Calculated properties

amorphous HfO<sub>2</sub> with 6.7×10¹⁴ OH/cm², reaction O-[C6H12BO2]* + HfCl4 → O-HfCl3* + [C6H12BO2]Cl at a full inhibitor layer of pinacolborane (bound by HBpin + H* → BC6H12O2* + H2; 3.3 per nm²), 1.19 nm² supercell by r2SCAN+rVV10 (remark: not checked against measurements; a surface atom is drawn up, over an unknown barrier; includes a rearrangement of the surface; one patch of a glass that a learned potential made; other bonds change too) → energy of the adsorbed products relative to the separated reactants 0.07 eV, ΔE<sub>rxn</sub> (separated reactants → separated products) 0.01 eV